At the DFT (r2SCAN) level, Nb on In's site in InAlP2 [P-4m2] shows a Bader charge of the Nb atom (defect charge +2) of 1.62 e, a Bader charge of the Nb atom (defect charge +1) of 1.50 e, a Bader charge of the Nb atom (defect charge 0) of 1.34 e and a Bader charge of the Nb atom (defect charge -1) of 1.22 e.

At the DFT (r2SCAN) level, Nb on Al's site in CuAu-ordered GaAlAs2 [P-4m2] (an ordered alloy) shows a Bader charge of the Nb atom (defect charge +2) of 1.47 e, a Bader charge of the Nb atom (defect charge +1) of 1.37 e and a Bader charge of the Nb atom (defect charge 0) of 1.23 e.